According to r2SCAN+D3(BJ), a (10-10)-oriented surface of Mg4IrRh3 in R-3m (6.3 Å slab) has a density of states within about 0.2 eV of the Fermi level of 0.724 states/eV per atom.

At the HSE06 level, a (001)-oriented surface of AuAsTe in C2/m (19.7 Å slab) shows a density of states within about 0.2 eV of the Fermi level of 0.159 states/eV per atom.

According to BEEF-vdW, the (001) surface of Ti5C4O in Immm (15.2 Å film) has a density of states within about 0.2 eV of the Fermi level of 0.283 states/eV per atom.

According to v2-sregTM, a (001)-oriented surface of TaAlB in Cmcm (7.7 Å slab) has a density of states within about 0.2 eV of the Fermi level of 0.351 states/eV per atom.

At the r²SCAN level, a (10-10)-oriented surface of ScCuGe in P-62m (22.3 Å slab) shows a density of states within about 0.2 eV of the Fermi level of 0.218 states/eV per atom.

At the HSEsol level, a (11-20)-oriented surface of CaMgAu2 in R-3m (7.0 Å slab) shows a density of states within about 0.2 eV of the Fermi level of 0.328 states/eV per atom.

According to BEEF-vdW, a (100)-oriented surface of Y2Pt2Bi in P4/mbm (3.9 Å slab) has a density of states within about 0.2 eV of the Fermi level of 0.253 states/eV per atom.

At the HSE06 level, a (11-20)-oriented surface of VGe2 in P6_222 (8.7 Å slab) (remark: doubtful) shows a density of states within about 0.2 eV of the Fermi level of 0.272 states/eV per atom.

According to HSE06, a (101)-oriented surface of CuHfP2 in P4/nmm (9.9 Å slab) has a density of states within about 0.2 eV of the Fermi level of 0.330 states/eV per atom.

At the r²SCAN level, Sc5Zn4Al in P4/mmm shows a density of states within about 0.2 eV of the Fermi level of 0.703 states/eV per atom.

At the r²SCAN level, a slab cut parallel to the (100) plane of BaAgCuSb2 (slab thickness of about 7 Å, indexed in the ordered cell, Cu atoms nearest the surface replaced with Au) shows a density of states within about 0.2 eV of the Fermi level of 0.343 states/eV per atom.

At the PBEsol level, a (100)-oriented surface of Ta3Ge2 in P4/mbm (10.2 Å slab) shows a density of states within about 0.2 eV of the Fermi level of 0.507 states/eV per atom.

At the PBEsol level, a (110)-oriented surface of TaRuCoZn in F-43m (8.5 Å slab) shows a density of states within about 0.2 eV of the Fermi level of 0.635 states/eV per atom.

According to r²SCAN, a (110)-oriented surface of MgHfZn2 in Fm-3m (6.9 Å slab) has a density of states within about 0.2 eV of the Fermi level of 0.501 states/eV per atom.

According to r²SCAN, Mg2NiCu in Fm-3m has a density of states within about 0.2 eV of the Fermi level of 0.409 states/eV per atom and a mean Fermi velocity of 8.095 10⁵ m/s.

At the r²SCAN level, a (110)-oriented surface of W5Ir4Ni in P4/mmm (5.8 Å slab) shows a density of states within about 0.2 eV of the Fermi level of 0.829 states/eV per atom.

According to LDA, a (11-20)-oriented surface of La3ZnIn2 in P-3m1 (8.1 Å slab) has a density of states within about 0.2 eV of the Fermi level of 1.140 states/eV per atom.

According to r2SCAN+SOC, a (110)-oriented surface of HfZr3N4 in P4/mmm (4.5 Å slab) (remark: doubtful) has a density of states within about 0.2 eV of the Fermi level of 0.379 states/eV per atom.

According to HSE06, YbPb in P4/mmm (remark: doubtful) has a density of states within about 0.2 eV of the Fermi level of 0.322 states/eV per atom and a mean Fermi velocity of 10.79 10⁵ m/s.

According to PBEsol, the (11-20) surface of Ba3As in R-3m (6.9 Å film) has a density of states within about 0.2 eV of the Fermi level of 1.158 states/eV per atom.

At the r²SCAN level, the (010) surface of Ba5Ca in Amm2 (6.4 Å film) (remark: doubtful: the cells may differ in a second way, such as a distortion that only some of them made, so their differences needn't come from the stated change) shows a density of states within about 0.2 eV of the Fermi level of 1.699 states/eV per atom.

According to HISS, TaMo8 in I4/mmm has a density of states within about 0.2 eV of the Fermi level of 0.373 states/eV per atom.

At the PBEsol level, a (001)-oriented surface of La2Ni3Si2 in C2/m (17.8 Å slab) shows a density of states within about 0.2 eV of the Fermi level of 0.701 states/eV per atom.

According to PBEsol, a slab cut parallel to the (010) plane of Pt2B (around 8 Å in thickness) (remark: doubtful) has a density of states within about 0.2 eV of the Fermi level of 0.323 states/eV per atom.

According to r²SCAN, the (110) surface of TiTaW2 in F-43m (6.7 Å film) has a density of states within about 0.2 eV of the Fermi level of 1.216 states/eV per atom.

According to LDA (VWN), Cu3Ge in P6_3/mmc has a density of states within about 0.2 eV of the Fermi level of 0.278 states/eV per atom.

Measurements on Fe0.5Ni0.5 (alloy, Fm-3m) find an ordered moment of 2.6 μB (for Fe, neutron diffraction and magnetometry). At the PBEsol level, NiFe in P4/nmm shows a density of states within about 0.2 eV of the Fermi level of 0.954 states/eV per atom, a mean Fermi velocity of 3.005 10⁵ m/s and a largest spin moment on one atom of 2.395 μB.

According to HSE06, MoRh4Pt4 in I4/mmm has a density of states within about 0.2 eV of the Fermi level of 0.743 states/eV per atom.

According to PBEsol, a (100)-oriented surface of HfRuPtSi2 in I-4m2 (3.9 Å slab) (remark: doubtful) has a density of states within about 0.2 eV of the Fermi level of 0.406 states/eV per atom.

At the r²SCAN level, a (110)-oriented surface of HfZr2Ti2N5 in I4mm (6.6 Å slab) shows a density of states within about 0.2 eV of the Fermi level of 0.384 states/eV per atom.

According to SOGGA, a (100)-oriented surface of BaAu2BiSb in P4/nmm (4.9 Å slab) has a density of states within about 0.2 eV of the Fermi level of 0.293 states/eV per atom.

At the HSE06 level, PtCu4 in I4/m shows a density of states within about 0.2 eV of the Fermi level of 0.233 states/eV per atom.